First-principles data

At the DFT (PBEsol) level, GeSi₂N₄ in No. 11 shows a volume of 11.1 Å3/atom.

At the DFT (PBE) level, a two-dimensional crystal of SnSSe shows a theoretical band-gap energy of 0.98 eV.

At the GLLB-SC level, ordered W₀.₅Mo₀.₅SSe in No. 156 (at 0.5 GPa) shows a CBM effective mass of 0.56 m0.

According to DFT (PBE), In2O3 in Pnma has a ΔE (vs. Ia3̄ phase) of 223.2 meV per atom.